Computed values

formula & space group & theory & axial thermal expansivity (1/a)(da/dT) at 300 K [ppm/°C] & b-axis CTE at 300 K [ppm/°C] & α$_c$(300 K) [ppm/°C] \\
\hline
monoclinic LaYO$_2$(O$_2$) & Cm & DFT-r2SCAN & 7.6 & 6.3 & 14.3 \\